Calculated properties

monoclinic HfO2 [P21/c], La on Hf's site next to a vacancy of O, charge +2, spin 1/2, on the O site with 3 Hf at a mean 2.08 Å, about C1 symmetry, nucleus: Hf with 7 O at 2.06 to 2.18 Å, 4.34 Å from the atom with the most spin; hybrid DFT (HSE06); local spin population from Voronoi analysis: 0.001 electrons
amorphous SiO2 with 1.4 free OH per nm², etch step (*O)SiF3 + HF(g) → *OH + SiF4(g) (HF breaking the last Si-O back bond; once the site has reacted with 2 HF), at the Si that starts bonded to F at 1.56, F at 1.57, F at 1.58 and O at 1.59 Å, whose 1.59 Å bond breaks, 1.45 nm² cell; r2SCAN+rVV10 (remark: one patch of a glass that a learned potential made; one site of one small amorphous model; the surface is metastable, as it has a lower form); change in outward dipole moment per cell after the reaction step and removal of any gaseous product, relative to the surface before the step: 0.31 e Å
adsorbed CHCHCCH on Co/Si-terminated CoSi₂(110); rev-vdW-DF2 (remark: this method missed its lab check); formation energy (reference species: CH₄(g), H₂(g)): 4.28 eV
alpha-Al₂O₃ [R-3c], O-site vacancy, μ_tot(q = 0) = 0 μB, μ_tot(q = -1) = 1 μB; hybrid DFT (HSE06) (remark: one charge is never the lowest (negative U)); (-/0) level relative to the valence band maximum: 7.90 eV; (-/0) level's depth below the conduction band minimum: 0.21 eV
a-InGaZnO (In:Ga:Zn = 2:1:1), hydroxyl's O at interstitial H (charge -1; with two electrons trapped on metals); LAK ΔSCF on r2SCAN geometries (remark: a learned potential made the glass; without the cell's charged background, about 0.2 eV higher per unit of positive charge; most sites may ionize in a larger cell; some sites aren't minima in HSE06; most sites include a lasting rearrangement of the glass; most sites are probably less stable than at charge +1); site-averaged O 1s CLS in 1 In + 1 Ga + 1 Zn coordination (3 sites, site BE minus mean O BE in the defect-free film): 2.11 eV; ΔBE(O 1s) vs. the defect-free film's O mean, avg. of the 3 sites bonded to 1 In + 2 Zn: 0.93 eV
gas-phase reaction SnH3Ph → SnH2 + C6H6; r2SCAN-D4//PBE0-D3(BJ) (remark: not checked against measurements); ΔH_rxn at 298 K: 61.5 kJ mol⁻¹
amorphous InGaZnO4 of low density (4.75 g/cm³), O atom (bonded to 2 Ga and 1 Zn; 3.07 Å from the defect) at an O vacancy (charge +2; the missing O was bonded to 2 In and 1 Ga; nearest metals In at 2.1 Å, In at 2.3 Å, Ga at 2.7 Å, Ga at 3.3 Å and Ga at 3.9 Å); LAK on r2SCAN geometries (remark: such values missed their lab check; a learned potential made the glass); C_Q (e²qQ/h) of ¹⁷O: 4.30 MHz
reaction HF + Si(OH)(OSiH₃)(NHSiH₃)₂ → SiH₃(NH₂) + SiF(OH)(OSiH₃)(NHSiH₃) in aqueous solution, 1 molar in pure water, molecules treated as undissociated, explicit solvent omitted; LC-ωPBE-D3(BJ)/SMD//B3LYP-D4 (remark: checked against only a few measurements; the continuum hydrates HF too weakly); G(products) − G(reactants) at 25 °C: -61.7 kJ mol⁻¹
aluminum- and titanium-doped Pca2_1 HfO₂ with the two dopants on 6.25% and 3.12% of the cation sites respectively and 1.56% of the O sites vacant for charge compensation, no applied stress, one SQS realization with cell contents Hf₂₉Al₂TiO₆₃; r2SCAN+rVV10; mean strain-clamped static permittivity, electronic plus ionic: 24.0; static dielectric constant along the long a axis at fixed strain: 19.1; constant-strain static dielectric constant, b-axis component: 24.7; εcc(0) at fixed strain, c being the polar axis: 28.1
diamond cubic Si [Fd-3m], Al on Si's site next to Au on Si's site, charge -1, spin 1/2, about Cs symmetry; PBEsol on HSE06 geometries; total spin population on the Al atoms: 0.02 electrons; total spin population on the Au atoms: 0.14 electrons; total spin population on the Si atoms: 0.84 electrons
gaseous tBu-amd, name: the neutral radical of the N,N'-di-tert-butylacetamidinato ligand; r2SCAN-D4//ωB97X-D3(BJ) (remark: this method's mean absolute error is over its lab check's limit); electron affinity E(optimized neutral) − E(optimized anion): 1.88 eV
reaction NH₂OH + Si(OH)₄ → Si(OH)₃(ONH₂) + H₂O in aqueous solution, 1 molar in pure water, molecules treated as undissociated, explicit solvent omitted; PBE0-D3(BJ)/SMD//B3LYP-D4 (remark: checked against only a few measurements); G(products) − G(reactants) at 25 °C: 15.6 kJ mol⁻¹
BN [F-43m], Si interstitial defect, neutral charge state; r2SCAN + T-matrix and Boltzmann transport (remark: this method missed its lab check); defect concentration at which κ_latt(300 K) is 10% below its defect-free value: 2.3e+18 cm⁻³; defect concentration at which κ_latt(300 K) is 50% below its defect-free value: 3e+19 cm⁻³
Al on Nb's site in amorphous Ni60Nb40, mean over sites; PBEsol on r2SCAN geometries (remark: the same calculation in r2SCAN missed its lab check; a learned potential made the glass; only 2 sites gave a value; sites were chosen for an easy hop of the host's atom); vacancy-hop activation energy relative to Nb self-diffusion (migration barrier difference minus binding energy): -0.33 eV
the coincidence interface of Si-terminated CoSi2(111) with Si-terminated 3C-SiC(111), matched at 9:13 surface cells, rotated by 13.9°, SiC strained by 1.5% and 1.5%; DFT (r2SCAN) (remark: not checked against measurements; an idealized interface); work of separation between the interfacial CoSi₂ layer and the rest of the CoSi₂: 3.09 J m-2
homogeneous gas reaction BBr₃ + SiH₃ → BBr₂ + SiH₃Br (abstraction route); ωB97X-D3(BJ); entropy of the doublet transition state relative to the separated reactants at 298 K and 1 bar: -145.3 J/(mol K); ΔE_ZPE (doublet TS minus separated reactants): 8.7 kJ mol⁻¹
a-InGaZnO (In:Ga:Zn = 1:2:1), Ga atom (neighbours O at 1.86, 1.94, 1.97 and 2.14 Å; H at 1.61 Å; nearest metal Ga at 2.94 Å; 1.61 Å from the defect) at an O vacancy holding one H (charge +1; as H on metal; the missing O was bonded to 3 Ga; nearest metals Ga at 1.9 Å, Ga at 2.3 Å, Ga at 2.3 Å, Zn at 2.5 Å and Ga at 3.4 Å); DFT (r2SCAN) (remark: not checked against measurements; a learned potential made the glass; without the cell's charged background, about 0.2 eV higher per unit of positive charge; with the core hole its sign may differ); initial-state chemical shift of the Ga 1s binding energy from its mean in the defect-free film: -0.13 eV; initial-state chemical shift of the Ga 1s XPS binding energy from the same atom's defect-free value: 0.08 eV
V-substituted HfO₂ in the antipolar orthorhombic Pbca structure with 12.5% dopant and 3.12% compensating vacancies, both on the cation sublattice, no applied stress, one SQS realization with cell contents Hf₂₇V₄O₆₄; HSE06 on r2SCAN+rVV10 geometries (remark: not checked against measurements); energy above the polar orthorhombic phase (Pca2_1): 55.1 meV per formula unit
bare anatase TiO2(101), ordered monolayer of the sulfonic acid C18H38O3S (R-SO3H → RSO3* + H*, R = octadecyl, H* on a surface anion); BEEF-vdW on rev-vdW-DF2 geometries (remark: this kind of calculation missed its lab check); grafting density σ with minimum energy per molecule (σ = 2.58, 3.45 or 5.17): 2.58 molecules/nm²
Σ59 symmetric tilt GB with boundary plane (7-13) and tilt axis [11-2] in FCC gold; DFT (r2SCAN) (remark: a lower structure may exist); largest interstitial void radius, measured to the nearest nucleus: 2.27 Å
ordered Sc₀.₁₂₅Al₀.₈₇₅N [Cm], W on the Al site, ordered compound, not a random alloy, Wyckoff site 2a, 4 × N at d_avg = 1.91 Å; hybrid DFT (HSE06); nearest-neighbor W-N distance (charge state +3): 1.85 Å; tungsten displacement from the lattice site in the +3 charge state: 0.06 Å; nearest-neighbor W-N distance (charge state +2): 1.91 Å; tungsten displacement from the lattice site in the +2 charge state: 0.17 Å; nearest-neighbor W-N distance (charge state +1): 1.94 Å; tungsten displacement from the lattice site in the +1 charge state: 0.30 Å
O₂_i molecule in a-In-Ga-Zn-O at an In:Ga:Zn atomic ratio of 1:3:6, void-adjacent site where it sits as triplet O₂ in charge state 0, neither O bonded to a metal, EF at the CBM, relative to O₂ gas; HSE06 (relaxed in HSE06) (remark: a learned potential made the glass; not checked against measurements, and a related check on crystals missed; without dispersion; one site in one model; includes a lasting rearrangement of the glass); ΔEf (charge -2): -1.43 eV
bare copper(111), reaction Hf(OiPr)4 → Hf(OiPr)3* + OiPr* (Hf(OiPr)4 = tetraisopropoxohafnium) at a full inhibitor layer of acetylacetone (enol) (bound by Hacac → C5H7O2* + ½ H2; 2.7 per nm²), 10 Pa gas pressure, 1.48 nm² cell; transition-state theory on rev-vdW-DF2//r2SCAN+rVV10 (remark: not checked against measurements; an unconfirmed saddle; the inhibitors move aside, over an unknown barrier; with estimated vibrations); Ea(from adsorbed state, 250 °C) in the Arrhenius rate law: 0.53 eV; log10(k/s⁻¹) from the adsorbed state at 250 °C: 8.0; log10 of the gross forward rate per site in s⁻¹ at 250 °C, not corrected for the reverse reaction: -1.7
hydroxylated monoclinic ZrO2(-111), with 4.5 bridging OH per nm², (ethylcyclopentadienyl)(pyrrolyl)ruthenium adsorbed, 1.33 nm² cell; rev-vdW-DF2//r2SCAN+rVV10 (remark: not checked against measurements); molecular E_ads, negative for exothermic adsorption: -1.43 eV
amorphous InZnO_x (In/Zn = 1/3), Zn atom (bonded to 4 O; 3.67 Å from the defect) at interstitial H (charge -1; as H on metal; nearest metals Zn at 1.8 Å, Zn at 1.9 Å, In at 2.1 Å, Zn at 2.9 Å and Zn at 3.0 Å); DFT (r2SCAN) (remark: such values missed their lab check; a learned potential made the glass; usually not the lowest form at this charge); ⁶⁷Zn quadrupolar coupling constant C_Q: 20.4 MHz; electric-field-gradient (EFG) asymmetry η: 0.59
Nb(CH₃)₃ on the Si-terminated (10-12) surface of NbSi₂; rev-vdW-DF2 (remark: the surface itself rearranges); net charge of the adsorbed species by Bader analysis: -0.01 e; work function change upon adsorption at one adsorbate per 1.53 nm²: -0.30 eV; ω_max of the adsorbate (harmonic): 3011 cm^-1
Ge [Fd-3m], uniaxial tension along [100] superimposed on a constant hydrostatic pressure of 8 GPa, other stress components relaxed, stress and strain relative to the hydrostatic state; DFT-PBEsol (remark: past the first instability in r2SCAN); true tensile stress σ at ε = 22.5%: 18.2 GPa; true tensile stress σ at ε = 23.8%: 17.7 GPa; true tensile stress σ at ε = 25%: 16.9 GPa
β-Ga2O3 (C2/m) with Nb on 8.33% of the Ga sites (3.2×10²¹ cm⁻³), periodic array of neutral dopants, site beside 6 O, at the undoped r2SCAN lattice, site symmetry m, no spin-orbit coupling; TASK on r2SCAN geometries (remark: the same calculation in HSE06 missed its lab check; dopant states pin the Fermi level, so the carrier count is an estimate); computed doping-induced band gap change between the host-like band edges: 0.320 eV
Mo [Im-3m], Cl interstitial defect; RPBE (remark: not checked against measurements; may not be converged with the cell's size); ΔEf relative to the most stable Cl site: 2.84 eV
gaseous Pd(PF3)3⁺, doublet, cation of: tris(trifluorophosphine)palladium; ωB97X-D3(BJ); ZPE correction: 0.877 eV
(10-14) MgCl₂, reaction Mg(CO)* + CO(g) → Mg(CO)2* at a top Mg atom (originally bonded to 5 Cl), cell area 1.56 nm²; rev-vdW-DF2//r2SCAN+rVV10 (remark: not checked against measurements; a state may be metastable); ΔE_uptake of the ligand: 0.36 eV
single Sr atom on freestanding monolayer h-BN with a tetravacancy (one B and its three nearest neighbours missing); HSE06+rVV10 on r2SCAN+rVV10 geometries (remark: the same calculation in r2SCAN+rVV10 missed its lab check); binding strength at the deepest site, measured from the isolated atom (positive if bound): 0.93 eV; relative energy of the permeation transition state (reference: isolated atom): 0.51 eV; relative energy of the deepest site (zero: adatom on pristine sheet): -0.69 eV; ETS for penetration vs. adatom on the pristine sheet: 0.74 eV